First-principles data

| crystal | case | method | remark | final-state energy relative to the isolated neutral passivated site and gas-phase H2 [eV] |
|---|---|---|---|---|
| O DB with three Hf back bonds near the amorphous HfO2/monolayer WS2 interface | 1.8 Å into the amorphous HfO2 from interface 1, total charge 0, reaction: O-H + H′2 → O-H′ + HH′ | r2SCAN+rVV10 | one path at one site in one model; an end point may not be fully relaxed; the path dips below its end; not checked against measurements | -0.04 |